amorphous InGaZnO4 (cooled at 3 K/ps), O atom (bonded to 2 In and 1 Ga; 2.72 Å from the defect) at an O vacancy (charge 0; the missing O was bonded to 1 Ga and 2 Zn; nearest metals Ga at 1.4 Å, Zn at 1.8 Å, Zn at 1.9 Å, Ga at 2.9 Å and Ga at 3.0 Å) / HSE06 on r2SCAN geometries (remark: such values missed their lab check; a learned potential made the glass) / C_Q (e²qQ/h) of ¹⁷O: 4.50 MHz